Calculated properties

Cs3Na2I3Cl2 (I4/mmm)
functional: r²SCAN+rVV10 shifted to the HSE06 gap
static index of refraction (electronic only): 1.69
high-frequency relative permittivity: 2.84
RI at 589 nm: 1.72
long-wavelength birefringence: 0.005
birefringence Δn at 589 nm: 0.005
Abbe number: 30